DFT results

According to HSE, an Y atom occupying a Hf lattice site complexed with a Ta atom occupying a Hf lattice site in monoclinic HfO$_2$ (charge +1, spin 1/2, about C1 symmetry, nucleus: Ta with 7 O at 1.90 to 2.20 Å, part of the defect, 3.71 Å from the atom with the most spin) (remark: transition-metal guests' couplings missed their lab check; the PAW potential made test molecules' isotropic parts too large; the isotropic part lacks core polarization; in a test radical the isotropic part was over 25% off the all-electron value) has an isotropic ¹⁸¹Ta hyperfine coupling a of -2.22 MHz.